r2SCAN meta-GGA run on zinc-blende AlP in F-43m, O on P's site, charge -1, O relaxed off the site finished: distance from O to Al (the 2 nearest Al among the neighbors of O and of its starting site) = 1.83 Å, stretching force constant between O and Al (the 2 nearest Al among the neighbors of O and of its starting site) = 8.7 eV/Å², distance from O to Al (the 3rd nearest Al among the neighbors of O and of its starting site) = 1.98 Å, stretching force constant between O and Al (the 3rd nearest Al among the neighbors of O and of its starting site) = 1.7 eV/Å², distance from O to Al (the 4th nearest Al among the neighbors of O and of its starting site) = 3.06 Å, stretching force constant between O and Al (the 4th nearest Al among the neighbors of O and of its starting site) = 0.6 eV/Å²